Simulation summary

Within r2SCAN, hexagonal CrMoRu6 in P-6m2 (+1% uniaxial strain along [11-20]) is found to have a volume of 14 Å³ per atom.

Within HLE17, monoclinic C8H2F4O4 in C2/m (at 4.5 GPa) is found to have a computed band gap of 4.4 eV.

Within r2SCAN, Nb3In in Pm-3n (+2% biaxial strain in the (001) plane, other dimensions held) is found to have a mean distance to the nearest neighbour of 2.740 Å, a shortest distance from In to its first shell of neighbours of 2.990 Å and a longest distance from In to its first shell of neighbours of 3.016 Å.

tetragonal AlCu2Mo in P4/mmm was studied in PBEsol, where its lowest optical phonon at the zone centre (negative if imaginary) equals 152.5 cm⁻¹.

monoclinic Pt2S2SeSn in C2/m was studied in r2SCAN, where its density equals 8.536 g/cm³, its mean distance to the nearest neighbour equals 2.454 Å, its lattice constant a equals 13.67 Å, its lattice constant b equals 7.078 Å, its lattice constant c equals 5.272 Å and its β of the conventional cell equals 95.83 °.

Within r2SCAN+rVV10, rhombohedral Fe3Ni4 in R3 is found to have a magnetic moment of 1.7 μB per atom.

Within r2SCAN, ScAl4N5 in Immm (-3.6% biaxial strain in the (001) plane) is found to have a lattice constant a of 2.807 Å, a lattice constant b of 4.049 Å, a lattice constant c of 14.81 Å, a density of 4.398 g/cm³, a mean distance to the nearest neighbour of 1.986 Å and a shortest distance from Al to its first shell of neighbours of 1.961 Å.

Ge5S7 in C2/m was studied in r2SCAN, where its mean distance from the S site to its first shell of neighbours equals 2.506 Å.

tetragonal Te2V5 in I4/mmm (on the lattice of V5Se2) was studied in r2SCAN+D3(BJ), where its mean distance to the nearest neighbour equals 2.584 Å and its mean distance from the Te site to its 5 nearest neighbours equals 2.692 Å.

Within PBEsol+DMFT, TaRu2P2 in P-3m1 is found to have a largest lasting moment of a d shell in the paramagnet of 0.089 μB, a largest instantaneous moment of a d shell of 1.442 μB and a mass enhancement of the quasiparticles of 1.077.

monoclinic LuSe4Ta in P2/c (at 2 GPa) was studied in HSE06, where its longest distance from Ta to its first shell of neighbours equals 2.642 Å and its change in volume equals -2.733 %.

Within PBEsol, tetragonal AgBa2O4Sc in P4/mmm is found to have an elastic Debye temperature of 316.0 K.